Simulation summary

B1 MgO, Mn<sub>Mg</sub>, charge +1, spin 2, about D4h symmetry, nucleus: Mg with 6 O at 2.07 to 2.12 Å, 2.99 Å from the atom with the most spin, mean of 4 alike by DD-PBE0 on HSE06 geometries -> ²⁵Mg NQCC 1.17 MHz, Voronoi spin population of the atom 0.001 electrons
ferroelectric orthorhombic HfO<sub>2</sub>, Mg<sub>Hf</sub>–Mg<sub>Hf</sub>, charge -1, spin 1/2, about C1 symmetry, nucleus: Mg with 6 O at 2.05 to 2.30 Å, part of the defect, 3.19 Å from the atom with the most spin by HSE06 hybrid DFT (remark: this charge is never the stable one; the electron may be partly the host's own) -> ²⁵Mg NQCC -7.82 MHz, quadrupolar asymmetry parameter η<sub>Q</sub> 0.58, Voronoi spin population of the atom 0.009 electrons, integrated p spin density inside the atomic PAW sphere 0.001 electrons, d-projected spin magnetization within the atom's PAW sphere 0.001 electrons